Formula, Space group, System, Theory, Theoretical band gap [eV]
MoIr₃, P6₃/mmc, -, HSEsol, 0.00
GeSi₇, Cm, (001) plane strained biaxially by -2.4%, evGW0@r²SCAN, 0.86